Simulation summary

ωB97M-V//ωB97X-D3(BJ) run on homogeneous gas reaction SiH2(CH3)2 + SiH2 → CH3SiH(CH3)SiH3 (bond insertion) (remark: this method missed its lab check on activation energies; a lower saddle may exist) finished: transition-state enthalpy at 298 K (relative to the separated reactants, singlet path, step 2 of 2) = -60.1 kJ/mol
r²SCAN-D4//ωB97X-D3(BJ) run on gas-phase addition reaction of WO2Cl2 with BH3 giving WH(O)(BH2O)Cl2 (remark: not checked against measurements) finished: transition-state enthalpy at 298 K (relative to the separated reactants, singlet path, step 2 of 2) = -75.6 kJ/mol
PW6B95-D3(BJ)//ωB97X-D3(BJ) run on gas-phase SiH4 activation by RhCl(CO)2 through oxidative addition to yield RhH(SiH3)Cl(CO)2 (remark: the same calculation in ωB97M-V missed its lab check on activation energies; a lower saddle may exist) finished: transition-state enthalpy at 298 K (relative to the separated reactants, singlet path, step 2 of 2) = -59.2 kJ/mol
ωB97M-V//ωB97X-D3(BJ) run on the gas-phase silylation Pt(CH3)2(cod) + Si2H6 → Pt(SiH3)(CH3)(cod) + SiH3CH3, cod: 1,5-cyclooctadiene (remark: not checked against measurements) finished: transition-state enthalpy at 298 K (relative to the separated reactants, singlet path, step 2 of 2) = 7.2 kJ/mol
PBE0-D3(BJ)//ωB97X-D3(BJ) run on bimolecular gas-phase exchange Rh(CH2CHCH2)(CO)2 + BH3 → RhH(CO)2 + BH2CH2CHCH2 (remark: not checked against measurements) finished: transition-state enthalpy at 298 K (relative to the separated reactants, singlet path, step 1 of 2) = -21.0 kJ/mol
PW6B95-D3(BJ)//ωB97X-D3(BJ) run on gas-phase silylation Ir(acac)(cod) + SiH4 → Ir(SiH3)(cod) + Hacac, Hacac: acetylacetone (enol), acac: acetylacetonate, cod: 1,5-cyclooctadiene (remark: not checked against measurements) finished: transition-state enthalpy at 298 K (relative to the separated reactants, singlet path, step 1 of 2) = 14.8 kJ/mol
PBE0-D3(BJ)//ωB97X-D3(BJ) run on gas-phase oxygen transfer Ir(acac)(CO)2 + N2O → IrO(acac)(CO)2 + N2, acac: acetylacetonate (remark: the same calculation in ωB97M-V missed its lab check on activation energies) finished: transition-state enthalpy at 298 K (relative to the separated reactants, singlet path, step 2 of 2) = 187.9 kJ/mol
PBE0-D3(BJ)//ωB97X-D3(BJ) run on gas-phase silylation RuCp2 + SiH4 → Ru(SiH3)Cp + CpH (remark: not checked against measurements) finished: transition-state enthalpy at 298 K (relative to the separated reactants, singlet path, step 1 of 2) = 144.1 kJ/mol